DFT results

DFT-r2SCAN gives CdCa (Pnma) a formation energy per atom of -0.33 eV/atom.